Computed values

r2SCAN+D3(BJ) predicts that the (100) face of LaSbO4 (lanthanum orthoantimonate) (Pbcn) (8.1 Å thick film) has a CBM depth below vacuum of 3.7 eV.
DFT (LDA) predicts that an ultrathin sheet of GaInSSe (R3m) (thickness 1 layer) (remark: doubtful) has a CBM depth below vacuum of 4.1 eV.